| Crystal | Space group | Case | Functional | Remark | Result |
|---|---|---|---|---|---|
| HI(a) → H(a) + I(a) on the Rh(111) surface predosed with chlorine to a coverage of 7.0 atoms/nm² | - | 1.01 nm² cell | harmonic transition-state theory on RPBE//rev-vdW-DF2 | any barrier to entering the layer is left out | log10 of the unblocked reaction probability per gas-surface encounter at 300 °C (no blocking by the layer) -8.8 |
| amorphous oxide of In and Zn in the atomic ratio 5:1 | - | O atom (bonded to 4 In; 2.97 Å from the defect) at interstitial H (charge -1; as a hydroxyl; nearest metals Zn at 2.3 Å, Zn at 2.6 Å, In at 2.7 Å, In at 2.7 Å and In at 3.0 Å) | HSE06 on r2SCAN geometries | such values missed their lab check; a learned potential made the glass; it may ionize in a larger cell; metals trap two of the electrons, and in HSE06 such forms are almost never as stable as charge +1; includes a lasting rearrangement of the glass; the sign means little, as η is near 1 | electric quadrupole coupling constant C_Q of the O-17 nucleus 2.64 MHz |
| conversion of H2O2 + Si(OH)3(OSiF2(OH)) to SiF2(OH)(OOH) + Si(OH)4 in water | - | undissociated molecules at 1 mol/L in pure water, no explicit solvent | PBE0-D3(BJ)/SMD//B3LYP-D4 | checked against only a few measurements | free energy of reaction ΔGr (T = 25 °C) 34.4 kJ mol⁻¹ |
| initially bare InP(110), after adsorbing 5.4 Br per nm² | - | reaction HBr(g) → Br(surface) + 1/2 H2(g), 1.47 nm² cell | r2SCAN+rVV10 | this method missed its lab check on metals; a rebuilt layer, which a real surface needn't reach | mean ΔE_rxn from zero up to this coverage -1.24 eV |
| trimethylsilylated α-cristobalite SiO2(101) (2.4 OSiMe3/nm², 2.4 OH/nm²) | - | C atom (in C10H10Ni; bonded to H and 2 C, and to C of the surface) of reacted NiCp2 (turned into C11H13Ni (with CH3 from the slab, on Si)), coverage 0.61 per nm² | r2SCAN ΔSCF on r2SCAN+rVV10 geometries | not checked against measurements; one of several forms of this termination; other products may be lower | XPS chemical shift of C 1s vs. C bonded to 4 H in CH4(g) -1.34 eV; ΔBE_initial(C 1s) vs. C bonded to 4 H in CH4(g) 0.76 eV; screening term in ΔEB(C 1s) relative to C bound to 4 H in CH4(g) -2.10 eV |
| single Pd-for-Mo substitution 1.2 Å deep in the Si-terminated (10-11) slab of hexagonal MoSi2 | - | - | BEEF-vdW on rescaled rev-vdW-DF2 geometries | the same calculation in rev-vdW-DF2 missed its lab check on pure metals | E_sub (Pd replacing Mo, solid Pd and Mo as references) 0.58 eV; segregation energy E_seg with respect to the same type of site at a depth of 4.6 Å (negative if this site is favoured) -0.94 eV |
| Co growth on Co(0001) by thermal ALD with alternating pulses of Co(acac)2 and NH3 | - | doses: 10 Pa for 2 s then 100 Pa for 10 s, with 5 s purges, acac: acetylacetonate | a mean-field microkinetic model on r2SCAN+rVV10//rev-vdW-DF2 (worse than guessing on published processes) | this model missed its lab check; the model has no sink for the precursor's carbon, so any that stays limits growth; the precursor may be bound too weakly, as this method favours another spin; saturation is unsure, as dense layers rebuild the surface; self-limited growth | net GPC (Co, 400 °C) 1.1 atoms/nm² |
| a-InGaZnO (In:Ga:Zn = 10:1:1) | - | O atom (bonded to 4 In at 2.12 to 2.27 Å), defect-free, quenched sample 5 | r2SCAN meta-GGA | such values missed their lab check; a learned potential made the glass; the sign means little, as η is near 1 | electric quadrupole coupling constant C_Q of the O-17 nucleus 3.15 MHz; electric field gradient asymmetry parameter 0.92 |
| polar orthorhombic (Pca21) ZrO2 with Zn on 3.12% of the cation sites and compensating vacancies on 1.56% of the O sites | - | (001) film at +2% biaxial strain, one quasi-random Zr31ZnO63 cell, single domain, axis 1 the long one and 3 along the polarization as counted from fluorite | r2SCAN+rVV10 | - | clamped-ion piezoelectric coefficient e33 0.57 C m⁻²; e33, ionic part -2.62 C m⁻²; clamped-ion C33 399 GPa |
| amorphous Ga2O3 (a-Ga2O3) | - | Ga atom (with a share of the trapped electrons; neighbours O at 1.89, 2.02, 2.10 and 2.10 Å; nearest metal Ga at 2.54 Å; 1.51 Å from the defect) at an O vacancy holding one H (charge -1; as H on metal; the missing O was bonded to 3 Ga; nearest metals Ga at 1.4 Å, Ga at 1.5 Å, Ga at 2.6 Å, Ga at 2.8 Å and Ga at 3.4 Å) | HSE06 on r2SCAN geometries | such values missed their lab check; a learned potential made the glass; the structure isn't a minimum in HSE06; metals trap two of the electrons | quadrupole interaction constant C_Q of the ⁷¹Ga nucleus -21.6 MHz; electric field gradient asymmetry parameter 0.43 |
| single Ag atom adsorbed at an A-type, square-microfaceted step of Pd(111) | - | - | RPBE | the slab's magnetism may be an artefact | ΔE(terrace → step foot) -0.471 eV |
| formation of CHOH* and O* from HCOOH* on the Mo(321) slab with Cp preadsorbed at a surface density of 2.4 nm⁻² | - | 1.67 nm² cell | r2SCAN+rVV10//rev-vdW-DF2 | the same calculation in rev-vdW-DF2 missed its lab check on clean surfaces' barriers; the layer has a lower arrangement that the search missed; the clean surface's cell may differ in width | transition-state destabilization relative to the clean surface, both energies referenced to the gas (positive = less stable) -0.04 eV |
| CH3C(CH)O adsorbed on the Co/Si termination of CoSi2(110) | - | - | rev-vdW-DF2 | - | d_min(C–Si), adsorbate C to surface Si 1.87 angstrom; d_min(C–Co), adsorbate C to surface Co 2.06 angstrom; d_min(O–Si), adsorbate O to surface Si 1.73 angstrom; length of the longest C-H bond within the adsorbed species 1.10 angstrom; maximum C–C bond distance in the adsorbate 1.50 angstrom; d_C–O of the adsorbed species 1.39 angstrom |
| polar orthorhombic HfO2 | Pca21, #29 | In_Hf, charge -2, spin 1/2, about C1 symmetry, nucleus: O with 3 Hf at 2.10 to 2.17 Å and 1 In at 2.26 Å, 2.26 Å from the atom with the most spin | r2SCAN on HSE06 geometries | this charge is never the stable one; the electron may be partly the host's own | ¹⁷O quadrupole coupling constant -0.93 MHz; atomic spin population (Voronoi partitioning) 0.052 electrons |
| the reaction BH3* → BH2* + H* on Ru(0001) precovered with 1.3 hfac per nm² | - | 1.59 nm² cell, hfac: hexafluoroacetylacetonate | r2SCAN+rVV10//rev-vdW-DF2 | not checked against measurements | surface reaction energy ΔE, each adsorbate in its own cell 0.07 eV |
| α-Al2O3 | R-3c | Hf on Al's site next to a vacancy of O, charge -2, spin 1/2, about C1 symmetry, nucleus: Al with 3 O at 1.78 to 1.88 Å, 2.57 Å from the atom with the most spin | PBEsol on HSE06 geometries | - | e²qQ/h of ²⁷Al -13.8 MHz; atomic spin population (Voronoi partitioning) 0.052 electrons |